Crystal; Theory; Remark; Standard deviation over sites at the top of the valence band of the transition level (+2/0) [eV]; Standard deviation over sites at the top of the valence band of the transition level above valence band (+2/0) [eV]
self-trapped holes (a peroxide at charge +2) in amorphous Ga-Zn oxide (Ga:Zn = 2:1); r²SCAN; "a learned potential made the glass; not checked against measurements, and a related check on crystals missed"; 0.16; 0.20
self-trapped holes (a peroxide at charge +2) in amorphous In-Ga-Zn oxide (In:Ga:Zn = 4:2:3); r²SCAN; "a learned potential made the glass; not checked against measurements, and a related check on crystals missed"; 0.16; 0.17